Computed values

We ran hybrid DFT (HSE06) on the (101) surface of TiNiCu2 (space group P4/nmm) (8.8 Å film) and found that its density of states within about 0.2 eV of the Fermi level is 0.405 states/eV per atom.
When the PtAuAgZn(110) surface (space group P4mm) (8.1 Å film) is calculated with optB88-vdW (remark: doubtful), the density of states within about 0.2 eV of the Fermi level is 0.352 states/eV per atom.